r2SCAN predicts that Lu at the Sc position in tetragonal As4Ca2Pd3Sc (P-4m2) (on 1 of 4 sublattice sites) has an electronic DOS in a window of about ±0.4 eV centered on the Fermi energy of 0.365 states/eV per atom. BEEF-vdW predicts that a neutral Ni vacancy (site 1 of 4) in Hf2Ni9Sn (P4/mmm) (48-atom cell, from the pure elements) (remark: doubtful: it includes the strain energy of another functional's geometry) has a defect formation enthalpy ΔH_f of 0.94 eV. r2SCAN predicts that a neutral Au vacancy in orthorhombic AuLa2PtZn4 (Amm2) (32 atoms/cell) has a mean outward displacement of first-shell atoms from the defect site of -0.053 angstrom and a maximum host-atom displacement of 0.256 angstrom. PBEsol gives trigonal CoIr2Sc3 (P-3m1) a lowest zone-center optical phonon frequency (negative if imaginary) of 70.63 cm⁻¹. LDA predicts that rhombohedral MoO2Sc (R-3m) (remark: doubtful: it includes the strain energy of another functional's geometry) has an enthalpy of formation of -2.41 eV/atom. HSE12s predicts that tetragonal Ca2LaZn3(110) (P4/mmm) (10.2 Å thin film) has a theoretical band-gap energy of 0.00 eV. r2SCAN predicts that a neutral Mg vacancy (site 1 of 3) in monoclinic Mg5O6V (C2/m) (36 atoms/cell) has a total magnetization of the cell of 7 μB and a max. atomic spin moment m_s of 2.008 μB. HISS+SOC gives hexagonal AlGa2Sb3(10-10) (P6_3mc) (11.2 Å thin film) an ionisation energy of 5.04 eV. PBEsol gives Mo at the Fe position in cubic Co7Fe (Fm-3m) (on 1 of 4 sublattice sites) an electronic DOS in a window of about ±0.4 eV centered on the Fermi energy of 1.192 states/eV per atom, a spin polarisation near the Fermi level of -40.74 %, a total magnetization of the cell of 48.5 μB and a max. atomic spin moment m_s of 2.506 μB. HISS predicts that tetragonal CuLaPdSn2(100) (P4/nmm) (4.5 Å thin film) has a theoretical band-gap energy of 0.00 eV. r2SCAN predicts that orthorhombic GeIrTi(010) (Pnma) (7.9 Å thin film) has a mean distance to the closest neighbouring atom of 2.463 angstrom, a film thickness (nucleus to nucleus) of 7.013 angstrom and a closest atom–atom distance of 2.409 angstrom. evGW0@r²SCAN gives LiNbO3-type ZnGeO3 (R3c) a theoretical width of the largest electronic gap close to E_F of 4.172 eV and a theoretical HOMO-LUMO gap of 4.172 eV. PBEsol gives hexagonal Au3Ca2Zn6 (P-62m) a lowest zone-center optical phonon frequency (negative if imaginary) of 57.69 cm⁻¹. HSE06 predicts that monoclinic AlAsGeSr2 (P2_1/m) has an atomic volume of 29.8 Å³/atom. r2SCAN gives Ti5SiCN3 (Imm2) an atomic volume of 10.9 Å³/atom. PBE0-1/3 gives orthorhombic CsF3Sn (Pnma) a theoretical width of the largest electronic gap close to E_F of 6.027 eV and a theoretical HOMO-LUMO gap of 6.027 eV. HSE06 gives the (11-20) surface of KLiS (P63/mmc) (4.2 Å film) a mean distance to the closest neighbouring atom of 2.487 angstrom, a film thickness (nucleus to nucleus) of 2.331 angstrom and a closest atom–atom distance of 2.175 angstrom. BEEF-vdW gives a neutral Zn vacancy (site 5 of 6) in monoclinic STeZn2 (Cm) (36 atoms/cell) (remark: doubtful: the moment doesn't fit the electron count, so bands are partly filled on this k-mesh) a total magnetization of the cell of 0.703 μB and a max. atomic spin moment m_s of 0.063 μB. r²SCAN+SOC gives neutral antisite Pd on the Bi sublattice in tetragonal Bi2Pd9Zn (P4/mmm) (24 atoms/cell) an electronic DOS in a window of about ±0.4 eV centered on the Fermi energy of 0.744 states/eV per atom. In the lab, undoped Cu2SiTe4Zn (stannite, I-42m) shows a band gap of 1.47 eV (300 K, direct). HSE06 gives Au at the Zn position in stannite-type Cu2SiTe4Zn (on 1 of 4 sublattice sites) a theoretical width of the largest electronic gap close to E_F of 0.856 eV and a theoretical HOMO-LUMO gap of 0.000 eV. r2SCAN predicts that the (11-20) surface of BaZnAl2 (R-3m) (8.6 Å film) has an electronic DOS in a window of about ±0.2 eV centered on the Fermi energy of 0.568 states/eV per atom. optB86b-vdW predicts that a neutral Ge vacancy (site 3 of 4) in trigonal Ge4SiSn7 (P3m1) (pure-element reservoirs, 36-atom supercell) (remark: doubtful: it includes the strain energy of another functional's geometry) has a defect formation enthalpy ΔH_f of 1.22 eV. optPBE-vdW predicts that Cu at the Co position in monoclinic Co2H3Mo2NaO10 (C2/m) (on 1 of 4 sublattice sites) (remark: doubtful: the cells may be in different spin or electronic states, so their differences needn't come from the stated change) has a total magnetization of the cell of 8 μB. MS-B86bl predicts that rhombohedral CNi3 has an electronic DOS in a window of about ±0.4 eV centered on the Fermi energy of 0.615 states/eV per atom.